[r2SCAN+rVV10] GeH4 adsorbed on 4H-SiC(0001), with one OH on each top Si atom, coverage 1.02 per nm², intact (remark: an idealized termination): d_min(Ge_ads···O_surf), nonbonded = 3.26 Å, largest Ge-H bond length change upon adsorption = 0.003 Å
[r2SCAN+rVV10] Ge2H6 adsorbed on α-cristobalite SiO2(101) with 4.9 single silanols per nm², coverage 0.61 per nm², intact: d_min(Ge_ads···O_surf), nonbonded = 3.43 Å, largest Ge-H bond length change upon adsorption = 0.003 Å, largest Δd(Ge-Ge) on adsorption = 0.002 Å
[r2SCAN+rVV10] GeH₄ on the TiN(111) surface passivated by 1 ML of oxygen in the next nitrogen lattice sites, a third of it O-H groups and the rest bare O, 1.08 intact molecules per nm² (remark: an idealized termination): d_min(Ge_ads···O_surf), nonbonded = 3.03 Å, largest Ge-H bond length change upon adsorption = 0.008 Å